First-principles data

| compound | case | method | remark | result |
|---|---|---|---|---|
| tungsten (110) surface with an ordered (2×1) oxygen adlayer in three-fold hollows at half-monolayer coverage | reaction Ru(EtCp)2 → Ru(EtCp)* + EtCp* (Ru(EtCp)2 = bis(ethylcyclopentadienyl)ruthenium), 1.13 nm² of surface per supercell | RPBE//r2SCAN+rVV10 | r2SCAN+rVV10 missed its lab check on barriers; the saddle covers only part of the step | activation barrier (from the adsorbed state) 2.47 eV; transition-state energy (relative to the separated reactants) 2.96 eV |
| non-crystalline Al₂O₃ with 7.2 surface OH groups per square nanometer | reaction C4H11O3Si* + H2 → Si(nBu)(OH)3 + H* at a full inhibitor layer of butyltrihydroxysilane (bound by Si(nBu)(OH)3 + OH* → SiC4H11O3* + H2O; 3.6 per nm²), 1.11 nm² of surface per supercell | ωB97M-V//r2SCAN+rVV10 | r2SCAN+rVV10 missed its lab check on layers' densities and losses; one patch of a glass that a learned potential made; the slab has a lower form | activation barrier (from the adsorbed state) 2.38 eV; transition-state energy (relative to the separated reactants) 2.34 eV; reaction energy (from the separated reactants to the adsorbed products) 1.76 eV; reaction energy (from the separated reactants to the separated products) 2.95 eV; desorption energy of the gaseous product 1.19 eV |
| amorphous MoO3 with 4.1 OH per nm² (a model of molybdenum's native oxide), carrying the product of O-H* + Ru(dmpd)2 → O-Ru(dmpd)* + Hdmpd | reaction Ru(dmpd)* + H2 → RuH(dmpd)* + H* (with that H on an atom that held the fragment), 1.46 nm² of surface per supercell | r2SCAN+rVV10 | not checked against measurements; from a constrained structure, not a true saddle; one patch of a glass that a learned potential made; the precursor's own reaction is doubtful | activation barrier (from the adsorbed state) 1.00 eV; transition-state energy (relative to the separated reactants) 0.86 eV |
| non-crystalline HfO₂ with 6.7 surface OH groups per square nanometer | reaction C6H4N3* + H2O → benzotriazole + OH* at a full inhibitor layer of benzotriazole (bound by benzotriazole + OH* → C6H4N3* + H2O; 4.2 per nm²), 1.19 nm² of surface per supercell | HSE06-D3(BJ)//r2SCAN+rVV10 | r2SCAN+rVV10 missed its lab check on layers' densities and losses; one patch of a glass that a learned potential made | activation barrier (from the adsorbed state) 0.26 eV; transition-state energy (relative to the separated reactants) -0.70 eV; reaction energy (from the separated reactants to the adsorbed products) -0.75 eV; reaction energy (from the separated reactants to the separated products) 0.28 eV; desorption energy of the gaseous product 1.02 eV |
| Si₀.₅Ge₀.₅(100)-2×1 surface with one hydrogen atom bonded to each end of every dimer | reaction Ge-H* + SiCl4 → Ge-SiCl3* + HCl, 1.22 nm² of surface per supercell | HSE06-D3(BJ)//r2SCAN+rVV10 | r2SCAN+rVV10 missed its lab check on barriers; one random arrangement of the alloy; other bonds change too | activation barrier (from the adsorbed state) 1.87 eV; transition-state energy (relative to the separated reactants) 1.39 eV |
| TiN (100), bare | reaction Co(CO)3(NO) → O* + C3CoNO3*, 1.16 nm² of surface per supercell | RPBE//r2SCAN+rVV10 | r2SCAN+rVV10 missed its lab check on barriers; its electronic state is in doubt; other bonds change too; the adsorbed molecule has a nearly broken bond | activation barrier (from the adsorbed state) 0.55 eV |
| bare cubic TaN(100), distorted | reaction HfCp(OMe)3 → C8H13HfO3* + H* (by C-H scission, on the surface's metal atoms; HfCp(OMe)3 = (cyclopentadienyl)trimethoxohafnium), 1.54 nm² cell | optB88-vdW//r2SCAN+rVV10 | r2SCAN+rVV10 missed its lab check on barriers; a structure isn't fully relaxed; its electronic state is in doubt; the ideal slab's distortion is peculiar to this cell | activation barrier (from the adsorbed state) 1.45 eV; transition-state energy (relative to the separated reactants) -2.73 eV |
| dimerized Si(100)-(2×1) slab bearing one NH₂ per dimer along one side of the row and one H per dimer along the other | reaction N-H* + HfCl4 → N-HfCl3* + HCl, 1.18 nm² of surface per supercell | optB88-vdW//r2SCAN+rVV10 | r2SCAN+rVV10 missed its lab check on barriers | activation barrier (from the adsorbed state) 1.02 eV; transition-state energy (relative to the separated reactants) -0.74 eV |
| ruthenium (0001) surface with an ordered (2×2) oxygen adlayer in hcp hollows at 1/4 monolayer coverage | reaction MoCl5 → MoCl4* + Cl*, 1.01 nm² of surface per supercell | rev-vdW-DF2//r2SCAN+rVV10 | r2SCAN+rVV10 missed its lab check on barriers | activation barrier (from the adsorbed state) 0.09 eV; transition-state energy (relative to the separated reactants) -3.49 eV |
| Mo(110), with half a layer of O in threefold hollows (2×1) | reaction MoF6 → MoF5* + F*, 1.12 nm² cell | optB88-vdW//r2SCAN+rVV10 | r2SCAN+rVV10 missed its lab check on barriers; from a constrained structure, not a true saddle; includes a rearrangement of the surface; its electronic state is in doubt | activation barrier (from the adsorbed state) 0.54 eV |
| (0001) surface of cobalt with all fcc hollow sites occupied by hydrogen atoms | reaction Ru(tmm)(CO)3 → C7H5O3Ru* + H* (by C-H scission; Ru(tmm)(CO)3 = tricarbonyl(trimethylenemethane)ruthenium), 0.84 nm² of surface per supercell | rev-vdW-DF2//r2SCAN+rVV10 | r2SCAN+rVV10 missed its lab check on barriers | activation barrier (from the adsorbed state) 2.29 eV; transition-state energy (relative to the separated reactants) 1.88 eV |
| amorphous WO₃ with 4.1 OH/nm² (model of the native oxide on W) | reaction Ru(EtCp)(dmpd) → C14H19Ru* + H* (by C-H scission; Ru(EtCp)(dmpd) = (2,4-dimethylpentadienyl)(ethylcyclopentadienyl)ruthenium), 1.46 nm² of surface per supercell | rev-vdW-DF2//r2SCAN+rVV10 | r2SCAN+rVV10 missed its lab check on barriers; from a constrained structure, not a true saddle; one patch of a glass that a learned potential made | activation barrier (from the adsorbed state) 2.03 eV; transition-state energy (relative to the separated reactants) 1.11 eV |
| native cobalt oxide, modelled as wurtzite CoO(0001) with 5.7 bridging OH/nm² | reaction Mo(cht)(CO)3 → Mo(cht)(CO)2* + CO (Mo(cht)(CO)3 = tricarbonyl(cycloheptatriene)molybdenum), 1.40 nm² of surface per supercell | r2SCAN+rVV10 | this method missed its lab check on barriers; an approximate top, which may be no true saddle; includes a rearrangement of the surface; the adsorbed molecule has a nearly broken bond; the saddle may be that of another motion | activation barrier (from the adsorbed state) 1.13 eV |
| hydroxylated SiO₂(101) in the α-cristobalite phase with 4.9 single (Q³) silanol sites per nm² | reaction Ru(PhEt)(Et-chd) → Ru(PhEt)* + Et-chd (with further changes of bonds; Ru(PhEt)(Et-chd) = (1-ethyl-1,4-cyclohexadiene)(ethylbenzene)ruthenium), 1.63 nm² of surface per supercell | rev-vdW-DF2//r2SCAN+rVV10 | r2SCAN+rVV10 missed its lab check on barriers; a lower path may exist; other bonds change too; the saddle covers only part of the step; the saddle may be that of another motion | activation barrier (from the adsorbed state) 1.84 eV; transition-state energy (relative to the separated reactants) 1.00 eV |
| Cu(100) (clean surface) | reaction C5H14NSi* → CH2* + C4H12NSi* at a full inhibitor layer of (dimethylamino)trimethylsilane (bound by SiMe3(NMe2) → SiC5H14N* + ½ H2; 2.0 per nm²), 1.01 nm² of surface per supercell | r2SCAN+rVV10 | this method missed its lab check on layers' densities and losses; an unconfirmed saddle | activation barrier 0.97 eV |
| Pt(111) (clean surface) | reaction C4H7O* + H2O → butanal + OH* at a full inhibitor layer of butanal (bound by butanal → C4H7O* + ½ H2; 5.4 per nm²), 1.67 nm² of surface per supercell | rev-vdW-DF2//r2SCAN+rVV10 | r2SCAN+rVV10 missed its lab check on layers' densities and losses | activation barrier (from the adsorbed state) 1.63 eV; transition-state energy (relative to the separated reactants) 1.55 eV; reaction energy (from the separated reactants to the adsorbed products) 0.98 eV |
| a-Si₃N₄ with an areal density of 4.3 per nm² for NH₂ and 4.3 per nm² for NH | reaction C4H11O3Si* + H2 → Si(nBu)(OH)3 + H* at a full inhibitor layer of butyltrihydroxysilane (bound by Si(nBu)(OH)3 + NH2* → SiC4H11O3* + NH3; 3.4 per nm²), 1.16 nm² of surface per supercell | HSE06-D3(BJ)//r2SCAN+rVV10 | r2SCAN+rVV10 missed its lab check on layers' densities and losses; its edge-sharing tetrahedra may be unusually reactive; one patch of a glass that a learned potential made; the slab has a lower form | activation barrier (from the adsorbed state) 2.86 eV; transition-state energy (relative to the separated reactants) 2.81 eV; reaction energy (from the separated reactants to the adsorbed products) 1.24 eV; reaction energy (from the separated reactants to the separated products) 2.47 eV; desorption energy of the gaseous product 1.23 eV |
| hydroxylated monoclinic ZrO2(-111), with 4.5 bridging OH per nm², carrying the product of O-H* + MoO2(acac)2 → O-MoO2(acac)* + Hacac | reaction MoO2(acac)* + H2 → MoHO(OH)(acac)*, 1.33 nm² of surface per supercell | r2SCAN+rVV10 | not checked against measurements | activation barrier (from the adsorbed state) 1.45 eV; transition-state energy (relative to the separated reactants) 1.27 eV; reaction energy (from the separated reactants to the adsorbed products) 0.41 eV |
| bare C54-TiSi2(001) | reaction C4H9S* → C4H9* + S* at a full inhibitor layer of butanethiol (bound by BuSH → C4H9S* + H*; 5.1 per nm²), 1.57 nm² cell | rev-vdW-DF2//r2SCAN+rVV10 | r2SCAN+rVV10 missed its lab check on layers' densities and losses; the slab has a lower form | activation barrier 1.00 eV |
| Ge(100) (2×1) reconstructed surface with every dimer atom capped by one H | reaction AsH3 → AsH2* + H*, 1.28 nm² of surface per supercell | HSE06-D3(BJ)//r2SCAN+rVV10 | r2SCAN+rVV10 missed its lab check on barriers | activation barrier (from the adsorbed state) 2.02 eV; transition-state energy (relative to the separated reactants) 1.66 eV |